First-principles data

## V2Ti3Hf2N7 (space group R3m)
PET-OMat-S (machine-learned potential) results
bulk elastic modulus: 256 GPa